First-principles data

tetragonal NbW$_7$ (space group P4/mmm) was studied in rev-vdW-DF2, where its density of electronic states g(E) within roughly 0.2 eV on either side of the Fermi level equals 0.383 states/eV per atom.
tetragonal Nb$_2$VPt (space group P4$_2$/mmc) (nonmagnetic calculation) was studied in PBEsol, where its volume per atom equals 16 Å³/atom.